Calculated properties

layered hexagonal (held flat) GaN with La on 8.33% of the cation sites, clamped to the wurtzite phase's (0001) plane at -2% biaxial strain, one quasi-random Ga44La4N48 cell by HSE06 on r2SCAN+rVV10 geometries (remark: not checked against measurements) => valence band offset (this phase's VBM minus the wurtzite film's, aligned on the anions) 0.14 eV, E_CBM − E_CBM(wurtzite film), aligned at the anions -0.47 eV
h-BN-like Al0.75Sc0.25N with 8.33% La substitution on the cation sublattice, layers constrained to be planar, in-plane cell vectors of the wurtzite phase's (0001) plane scaled by 0% biaxial strain, one special quasi-random Al32Sc12La4N48 cell by HSE06 on r2SCAN+rVV10 geometries (remark: not checked against measurements) => valence band offset (this phase's VBM minus the wurtzite film's, aligned on the anions) 0.75 eV, E_CBM − E_CBM(wurtzite film), aligned at the anions -0.48 eV
layered hexagonal (held flat) AlN with Sc on 50% of the cation sites, clamped to the wurtzite phase's (0001) plane at -3% biaxial strain, one quasi-random Al24Sc24N48 cell by HSE06 on r2SCAN+rVV10 geometries (remark: not checked against measurements) => valence band offset (this phase's VBM minus the wurtzite film's, aligned on the anions) 1.53 eV, E_CBM − E_CBM(wurtzite film), aligned at the anions -0.97 eV
h-BN-like GaN with 41.7% Sc substitution on the cation sublattice, layers constrained to be planar, in-plane cell vectors of the wurtzite phase's (0001) plane scaled by 0% biaxial strain, one special quasi-random Ga28Sc20N48 cell by HSE06 on r2SCAN+rVV10 geometries (remark: not checked against measurements) => valence band offset (this phase's VBM minus the wurtzite film's, aligned on the anions) 0.92 eV, E_CBM − E_CBM(wurtzite film), aligned at the anions 0.11 eV
h-BN-like Al0.67Sc0.33N with 8.33% Y substitution on the cation sublattice, layers constrained to be planar, in-plane cell vectors of the wurtzite phase's (0001) plane scaled by +3% biaxial strain, one special quasi-random Al28Sc16Y4N48 cell by HSE06 on r2SCAN+rVV10 geometries (remark: not checked against measurements) => valence band offset (this phase's VBM minus the wurtzite film's, aligned on the anions) 0.77 eV, E_CBM − E_CBM(wurtzite film), aligned at the anions -0.56 eV
h-BN-like GaN with 8.33% Gd substitution on the cation sublattice, layers constrained to be planar, in-plane cell vectors of the wurtzite phase's (0001) plane scaled by +2% biaxial strain, one special quasi-random Ga44Gd4N48 cell by HSE06 on r2SCAN+rVV10 geometries (remark: not checked against measurements; 4f levels left out) => valence band offset (this phase's VBM minus the wurtzite film's, aligned on the anions) 0.40 eV, E_CBM − E_CBM(wurtzite film), aligned at the anions 0.24 eV
layered hexagonal (held flat) GaN with Sc on 16.7% of the cation sites, clamped to the wurtzite phase's (0001) plane at +3% biaxial strain, one quasi-random Ga40Sc8N48 cell by HSE06 on r2SCAN+rVV10 geometries (remark: not checked against measurements) => valence band offset (this phase's VBM minus the wurtzite film's, aligned on the anions) 0.53 eV, E_CBM − E_CBM(wurtzite film), aligned at the anions 0.31 eV
layered hexagonal (held flat) Al0.67Sc0.33N with B on 16.7% of the cation sites, clamped to the wurtzite phase's (0001) plane at +1% biaxial strain, one quasi-random Al24Sc16B8N48 cell by HSE06 on r2SCAN+rVV10 geometries (remark: not checked against measurements) => valence band offset (this phase's VBM minus the wurtzite film's, aligned on the anions) 0.41 eV, E_CBM − E_CBM(wurtzite film), aligned at the anions -0.02 eV
h-BN-like AlN with 16.7% La substitution on the cation sublattice, layers constrained to be planar, in-plane cell vectors of the wurtzite phase's (0001) plane scaled by -1% biaxial strain, one special quasi-random Al40La8N48 cell by HSE06 on r2SCAN+rVV10 geometries (remark: not checked against measurements) => valence band offset (this phase's VBM minus the wurtzite film's, aligned on the anions) 0.28 eV, E_CBM − E_CBM(wurtzite film), aligned at the anions -0.59 eV
h-BN-like GaN with 8.33% B substitution on the cation sublattice, layers constrained to be planar, in-plane cell vectors of the wurtzite phase's (0001) plane scaled by -2% biaxial strain, one special quasi-random Ga44B4N48 cell by HSE06 on r2SCAN+rVV10 geometries (remark: not checked against measurements) => valence band offset (this phase's VBM minus the wurtzite film's, aligned on the anions) -0.32 eV, E_CBM − E_CBM(wurtzite film), aligned at the anions -0.55 eV
layered hexagonal (held flat) GaN with La on 16.7% of the cation sites, clamped to the wurtzite phase's (0001) plane at -2% biaxial strain, one quasi-random Ga40La8N48 cell by HSE06 on r2SCAN+rVV10 geometries (remark: not checked against measurements) => valence band offset (this phase's VBM minus the wurtzite film's, aligned on the anions) 0.12 eV, E_CBM − E_CBM(wurtzite film), aligned at the anions -0.39 eV
h-BN-like GaN with 50% Sc substitution on the cation sublattice, layers constrained to be planar, in-plane cell vectors of the wurtzite phase's (0001) plane scaled by 0% biaxial strain, one special quasi-random Ga24Sc24N48 cell by HSE06 on r2SCAN+rVV10 geometries (remark: not checked against measurements) => valence band offset (this phase's VBM minus the wurtzite film's, aligned on the anions) 0.88 eV, E_CBM − E_CBM(wurtzite film), aligned at the anions -0.44 eV
h-BN-like GaN with 16.7% Y substitution on the cation sublattice, layers constrained to be planar, in-plane cell vectors of the wurtzite phase's (0001) plane scaled by -2% biaxial strain, one special quasi-random Ga40Y8N48 cell by HSE06 on r2SCAN+rVV10 geometries (remark: not checked against measurements) => valence band offset (this phase's VBM minus the wurtzite film's, aligned on the anions) 0.16 eV, E_CBM − E_CBM(wurtzite film), aligned at the anions -0.32 eV
h-BN-like AlN with 16.7% Y substitution on the cation sublattice, layers constrained to be planar, in-plane cell vectors of the wurtzite phase's (0001) plane scaled by 0% biaxial strain, one special quasi-random Al40Y8N48 cell by HSE06 on r2SCAN+rVV10 geometries (remark: not checked against measurements) => valence band offset (this phase's VBM minus the wurtzite film's, aligned on the anions) 1.18 eV, E_CBM − E_CBM(wurtzite film), aligned at the anions -0.19 eV
layered hexagonal (held flat) AlN, clamped to the wurtzite phase's (0001) plane at +3% biaxial strain by HSE06 on r2SCAN+rVV10 geometries (remark: not checked against measurements) => valence band offset (this phase's VBM minus the wurtzite film's, aligned on the anions) 1.05 eV, E_CBM − E_CBM(wurtzite film), aligned at the anions 0.95 eV
h-BN-like AlN with 41.7% Sc substitution on the cation sublattice, layers constrained to be planar, in-plane cell vectors of the wurtzite phase's (0001) plane scaled by +3% biaxial strain, one special quasi-random Al28Sc20N48 cell by HSE06 on r2SCAN+rVV10 geometries (remark: not checked against measurements) => valence band offset (this phase's VBM minus the wurtzite film's, aligned on the anions) 0.61 eV, E_CBM − E_CBM(wurtzite film), aligned at the anions -0.26 eV
h-BN-like Al0.75Sc0.25N with 16.7% Ga substitution on the cation sublattice, layers constrained to be planar, in-plane cell vectors of the wurtzite phase's (0001) plane scaled by -1% biaxial strain, one special quasi-random Al28Sc12Ga8N48 cell by HSE06 on r2SCAN+rVV10 geometries (remark: not checked against measurements) => valence band offset (this phase's VBM minus the wurtzite film's, aligned on the anions) 1.46 eV, E_CBM − E_CBM(wurtzite film), aligned at the anions -0.38 eV
h-BN-like AlN with 16.7% Lu substitution on the cation sublattice, layers constrained to be planar, in-plane cell vectors of the wurtzite phase's (0001) plane scaled by -3% biaxial strain, one special quasi-random Al40Lu8N48 cell by HSE06 on r2SCAN+rVV10 geometries (remark: not checked against measurements) => valence band offset (this phase's VBM minus the wurtzite film's, aligned on the anions) 0.98 eV, E_CBM − E_CBM(wurtzite film), aligned at the anions -0.13 eV
h-BN-like AlN with 8.33% Gd substitution on the cation sublattice, layers constrained to be planar, in-plane cell vectors of the wurtzite phase's (0001) plane scaled by +3% biaxial strain, one special quasi-random Al44Gd4N48 cell by HSE06 on r2SCAN+rVV10 geometries (remark: not checked against measurements; 4f levels left out) => valence band offset (this phase's VBM minus the wurtzite film's, aligned on the anions) 1.09 eV, E_CBM − E_CBM(wurtzite film), aligned at the anions 0.19 eV
h-BN-like GaN with 8.33% Y substitution on the cation sublattice, layers constrained to be planar, in-plane cell vectors of the wurtzite phase's (0001) plane scaled by +1% biaxial strain, one special quasi-random Ga44Y4N48 cell by HSE06 on r2SCAN+rVV10 geometries (remark: not checked against measurements) => valence band offset (this phase's VBM minus the wurtzite film's, aligned on the anions) 0.36 eV, E_CBM − E_CBM(wurtzite film), aligned at the anions 0.22 eV
layered hexagonal (held flat) GaN with Y on 33.3% of the cation sites, clamped to the wurtzite phase's (0001) plane at -2% biaxial strain, one quasi-random Ga32Y16N48 cell by HSE06 on r2SCAN+rVV10 geometries (remark: not checked against measurements) => valence band offset (this phase's VBM minus the wurtzite film's, aligned on the anions) 0.38 eV, E_CBM − E_CBM(wurtzite film), aligned at the anions -0.24 eV
layered hexagonal AlN co-doped with 16.7 cat% Mg and 8.33 cat% Ta, held flat, in-plane cell vectors of the wurtzite phase's (0001) plane scaled by +1% biaxial strain, one special quasi-random Al36Mg8Ta4N48 cell by HSE06 on r2SCAN+rVV10 geometries (remark: not checked against measurements) => valence band offset (this phase's VBM minus the wurtzite film's, aligned on the anions) 0.99 eV, E_CBM − E_CBM(wurtzite film), aligned at the anions -0.77 eV
layered hexagonal (held flat) AlN with Lu on 8.33% of the cation sites, clamped to the wurtzite phase's (0001) plane at -1% biaxial strain, one quasi-random Al44Lu4N48 cell by HSE06 on r2SCAN+rVV10 geometries (remark: not checked against measurements) => valence band offset (this phase's VBM minus the wurtzite film's, aligned on the anions) 1.43 eV, E_CBM − E_CBM(wurtzite film), aligned at the anions 0.20 eV
layered hexagonal (held flat) Al0.67Sc0.33N with La on 8.33% of the cation sites, clamped to the wurtzite phase's (0001) plane at +3% biaxial strain, one quasi-random Al28Sc16La4N48 cell by HSE06 on r2SCAN+rVV10 geometries (remark: not checked against measurements) => valence band offset (this phase's VBM minus the wurtzite film's, aligned on the anions) 0.77 eV, E_CBM − E_CBM(wurtzite film), aligned at the anions -0.65 eV
layered hexagonal (held flat) AlN with Sc on 25% of the cation sites, clamped to the wurtzite phase's (0001) plane at -2% biaxial strain, one quasi-random Al36Sc12N48 cell by HSE06 on r2SCAN+rVV10 geometries (remark: not checked against measurements) => valence band offset (this phase's VBM minus the wurtzite film's, aligned on the anions) 1.64 eV, E_CBM − E_CBM(wurtzite film), aligned at the anions -0.50 eV
layered hexagonal (held flat) AlN with B on 4.17% of the cation sites, clamped to the wurtzite phase's (0001) plane at +2% biaxial strain, one quasi-random Al46B2N48 cell by HSE06 on r2SCAN+rVV10 geometries (remark: not checked against measurements) => valence band offset (this phase's VBM minus the wurtzite film's, aligned on the anions) 1.17 eV, E_CBM − E_CBM(wurtzite film), aligned at the anions 0.55 eV
layered hexagonal (held flat) GaN with Sc on 8.33% of the cation sites, clamped to the wurtzite phase's (0001) plane at -1% biaxial strain, one quasi-random Ga44Sc4N48 cell by HSE06 on r2SCAN+rVV10 geometries (remark: not checked against measurements) => valence band offset (this phase's VBM minus the wurtzite film's, aligned on the anions) 0.24 eV, E_CBM − E_CBM(wurtzite film), aligned at the anions 0.20 eV
h-BN-like AlN with 33.3% In substitution on the cation sublattice, layers constrained to be planar, in-plane cell vectors of the wurtzite phase's (0001) plane scaled by -2% biaxial strain, one special quasi-random Al32In16N48 cell by HSE06 on r2SCAN+rVV10 geometries (remark: not checked against measurements) => valence band offset (this phase's VBM minus the wurtzite film's, aligned on the anions) 0.22 eV, E_CBM − E_CBM(wurtzite film), aligned at the anions -0.18 eV